formula, functional, DOS within ~0.4 eV of E_F [states/eV per atom]
C15 HfW2, LAK, 0.392